We ran DFT-r2SCAN on TiTa2Pt in Ama2 and found that its bulk resistivity at room temperature is 28.8 μΩ-cm.